First-principles data

According to r2SCAN, ordered BaMgSe₀.₅S₁.₅ (space group #25) has an average ε∞ of 4.716 and a long-wavelength index of refraction (isotropic average) of 2.172.

According to PBEsol, Ag4TiTe4 (space group I-42m) (-1.5% biaxial strain in the (110) plane) (remark: doubtful) has an average ε∞ of 11.29 and a long-wavelength index of refraction (isotropic average) of 3.360.